{"formula": "SrBiFeTiO₆", "sg": "P2₁", "xc": "r2SCAN+U", "shear modulus μ [GPa]": 66, "E [GPa]": 168}
{"formula": "Cd₅Se₄S", "sg": "P3m1", "xc": "a fit to the RPA's screening (on r2SCAN's bands)", "range-separation parameter of the model dielectric function [Å⁻¹]": 1.17}
{"formula": "rhombohedral LaNiO₃", "measured": "density = 7.219 g/cm³ (rhombohedral)", "xc": "r2SCAN", "theoretical density [g/cm³]": 7.24, "ΔE vs. competing phases [meV per atom]": -65, "cohesive energy per atom [eV/atom]": 5.91, "density of states at the Fermi level [per eV per atom]": 0.12}
{"formula": "Zr₃GeN", "sg": "Cmcm", "xc": "r2SCAN", "elongation of the Wulff shape": 1.18, "Wulff shape flatness": 1.03, "relative area of the most exposed facet family in the Wulff construction [%]": 45.6, "⟨γ⟩_Wulff [J/m2]": 1.87, "E_form (5 nm NP) [eV/atom]": -1.047, "sphericity of the Wulff shape": 0.92}
{"formula": "LuGa₃Nb₁₂O₃₆", "sg": "Cm", "xc": "r2SCANh", "formation energy per atom [eV/atom]": -2.8}
{"formula": "SnGe3", "sg": "P-4m2", "case": "dilute Cr solute", "xc": "r2SCAN", "solution energy of Cr [eV]": 1.45, "ΔH_sol(Cr) at saturation [eV]": 1.47, "misfit volume of Cr [Å^3]": 0.3}
{"formula": "BaGaBi₂", "sg": "I4/mmm", "case": "(103) surface", "xc": "r2SCAN+rVV10", "surface energy σ [J/m2]": 0.5}
{"formula": "WRu₃", "sg": "P6̄m2", "xc": "r2SCAN", "magnetization M [μB per atom]": 0.0}
{"formula": "MnSnO3", "sg": "R3c", "case": "(11-20) surface", "xc": "HSE06, as a correction to r2SCAN+U+rVV10", "remark": "a learned potential puts a cut that couldn't be used 0.30 J/m² lower", "ionization energy (HSE06) [eV]": 6.66, "hybrid-functional (HSE06) electron affinity at the most stable facet [eV]": 4.56}
{"formula": "La₃SbO", "sg": "Pm3̄m", "xc": "r2SCAN+rVV10", "formation energy per atom [eV/atom]": -1.8}
{"formula": "orthorhombic BiSbSe₃", "sg": "Pnma", "xc": "r2SCAN", "ion-clamped dielectric constant (r²SCAN)": 14.95}
{"formula": "Zn16Si16As16P15N", "sg": "C2", "xc": "r2SCANh", "formation energy per atom [eV/atom]": -0.3}
{"formula": "Cu₂In₂TeS₃", "sg": "C2", "xc": "HSE06", "theoretical smallest direct gap [eV]": 1.04}
{"formula": "A15 triniobium aluminide", "sg": "Pm3̄n", "xc": "r2SCAN", "V/N [Å³/atom]": 17}
{"formula": "Li₂Mo₃S₄", "sg": "P1", "case": "start: r²SCAN", "xc": "GW (G0W0@r2SCAN)", "theoretical electronic band gap [eV]": 2.0}
{"formula": "HgCd4S5", "sg": "I-4", "xc": "HSE06+D3", "formation energy per atom [eV/atom]": -0.6}
{"formula": "K3Ta(O2)4", "sg": "I-42m", "case": "(310) surface", "xc": "r2SCAN", "remark": "may be polar", "surface energy σ [J/m2]": 0.5}
{"formula": "Rh₂VSn", "sg": "I4/mmm", "case": "(112) surface", "xc": "r2SCAN", "remark": "on (112), O next to V, H to Rh and V", "DFT-r2SCAN reaction barrier for H₂O dissociation from the adsorbed molecular precursor [eV]": 0.60, "energy of dissociatively adsorbed H₂O with adjacent fragments, using the r²SCAN functional [eV]": -1.51, "H₂O dissociation TS energy (r2SCAN) [eV]": -0.208}
{"formula": "BaPtZn", "sg": "Pnma", "case": "(101) surface", "xc": "r2SCAN", "work function Φ [eV]": 2.3}
{"formula": "stannite Cu₂ZnSiTe₄", "xc": "an optimally tuned hybrid (PBE-based, with a spin-orbit correction)", "theoretical smallest vertical gap minus fundamental gap at the optimally tuned hybrid level [eV]": 0.07}
{"formula": "Te₁₇Se₁₂", "sg": "P1", "case": "(100) surface", "xc": "r2SCAN+rVV10", "remark": "may be polar", "surface energy σ [J/m2]": 0.3}
{"formula": "Fe₄Ni₅Zn", "sg": "Pmmm", "xc": "r2SCAN", "bulk modulus B [GPa]": 188}
{"formula": "Rb₂NaInBr₆", "sg": "Fm3̄m", "xc": "G0W0@r2SCAN (with r2SCAN's spin-orbit coupling added)", "theoretical spin-orbit-corrected G0W0 minimum direct gap [eV]": 4.53, "theoretical G0W0+SOC direct–fundamental gap difference [eV]": 0.00}
{"formula": "BeZnSi₂P₄", "sg": "I4̄", "case": "Coᵢ", "xc": "the study of a defect (r2SCAN, against HSE06's band edges)", "E_form (mid-gap Fermi level, growth conditions favoring the defect) [eV]": 2.40, "midgap interstitial formation energy E_form relative to the elemental phase [eV]": 1.82}